First-principles data

crystal & symmetry & system & method & remark & ¹¹⁵In isotropic hyperfine constant [MHz] & anisotropic ¹¹⁵In hyperfine interaction constant b (A∥ = a + 2b) [MHz] \\
\hline
bixbyite In$_2$O$_3$ & Ia$\bar{3}$, no. 206 & In-site Pd (Pd$_{\mathrm{In}}$), charge 0, spin 1/2, on the In site with 6 O at a mean 2.18 Å, about Ci symmetry, nucleus: In with 6 O at 2.13 to 2.23 Å, 3.32 Å from the atom with the most spin, mean of 2 alike & DD-PBE0 on HSE06 geometries & rough, as it's sensitive to the k-mesh; the isotropic part lacks core polarization & -10.1 & 0.22 \\
InP & - & pair made of a missing In atom and P-site Se (v$_{\mathrm{In}}$–Se$_{\mathrm{P}}$), charge -1, spin 1/2, about Cs symmetry, nucleus: In with 4 P at 2.53 to 2.60 Å, 6.39 Å from the atom with the most spin, mean of 2 alike & DD-PBE0 on HSE06 geometries & the isotropic part lacks core polarization & 28.9 & 4.18 \\
ZnGaInO$_4$ & P2/m, no. 10 & pair made of In-site W and O-site N (W$_{\mathrm{In}}$–N$_{\mathrm{O}}$), Ga and Zn ordered in rows, charge +1, spin 1/2, on the In site with 6 O at a mean 2.19 Å and the O site with 1 Ga and 3 In at a mean 2.15 Å, about Cs symmetry, nucleus: In with 6 O at 2.15 to 2.23 Å, 3.32 Å from the atom with the most spin, mean of 2 alike & HSE06 & sensitive to the k-mesh; the isotropic part lacks core polarization & 527 & 6.40 \\